First-principles data

[r²SCAN] BaCaGe in Pnma, No. 62, (101) facet: surface formation energy = 0.57 J/m^2